DFT results

YZnGa5 (No. 123)
functional: HISS
density of states N(E) averaged over approximately EF ± 0.4 eV: 0.282 states/eV per atom

WIrRh2 (No. 38), Nb_W (site 2 of 2), 1-in-8 replacement
functional: SCAN+rVV10
density of states N(E) averaged over approximately EF ± 0.4 eV: 0.596 states/eV per atom

Cu4BiP10 (No. 160), Ge_Bi, 1-in-4 replacement
functional: SOGGA
density of states N(E) averaged over approximately EF ± 0.4 eV: 0.152 states/eV per atom

Y8NSe3S3 (R-3m), neutral N interstitial, 30-atom cell
functional: r2SCAN
density of states N(E) averaged over approximately EF ± 0.4 eV: 0.384 states/eV per atom

Sn2Te (No. 11)
functional: optB88-vdW
density of states N(E) averaged over approximately EF ± 0.4 eV: 0.214 states/eV per atom

Ba3Ga2Ge2 (No. 71), Pb_Ga, 1-in-10 replacement
functional: r²SCAN+rVV10
density of states N(E) averaged over approximately EF ± 0.4 eV: 0.377 states/eV per atom

CrPd3Au2 (No. 12)
functional: PBEsol
remark: not the ground state
density of states N(E) averaged over approximately EF ± 0.4 eV: 0.818 states/eV per atom
spin polarisation in the vicinity of the Fermi level: 50.24 %
largest atomic spin magnetic moment: 2.829 μ_B

SnTiS2Se2 (No. 2)
functional: vdW-DF-C09
density of states N(E) averaged over approximately EF ± 0.4 eV: 0.278 states/eV per atom

Hf6C5 (R-3m), neutral Hf vacancy (site 2 of 3), 33-atom cell
functional: HSE06
density of states N(E) averaged over approximately EF ± 0.4 eV: 0.260 states/eV per atom

Hf2Pd (No. 227), neutral N_i, 24-atom simulation cell
functional: r2SCAN
density of states N(E) averaged over approximately EF ± 0.4 eV: 0.807 states/eV per atom

Ba2Pt3CuGe4 (No. 21)
functional: vdW-DF3-opt1
density of states N(E) averaged over approximately EF ± 0.4 eV: 0.520 states/eV per atom

W3Al8 (No. 12)
functional: EV93
density of states N(E) averaged over approximately EF ± 0.4 eV: 0.208 states/eV per atom

Ca2Pd3AuSi4 (No. 115), Cu_Au, 1-in-4 replacement
functional: rVV10
density of states N(E) averaged over approximately EF ± 0.4 eV: 0.480 states/eV per atom

WRh7 (Fm-3m), neutral W-on-Rh antisite (next to 12 Rh), 32-atom cell
functional: r²SCAN-L
density of states N(E) averaged over approximately EF ± 0.4 eV: 1.067 states/eV per atom

ordered PdNiSn0.75Ge0.25 (No. 8)
functional: r2SCAN
density of states N(E) averaged over approximately EF ± 0.4 eV: 0.317 states/eV per atom
formation energy referenced to the P21/m phases of PdNiSn and PdNiGe: 23.84 meV/atom

Zr6NO2 (Pnnm), neutral N interstitial, 36-atom cell
functional: LDA
density of states N(E) averaged over approximately EF ± 0.4 eV: 0.570 states/eV per atom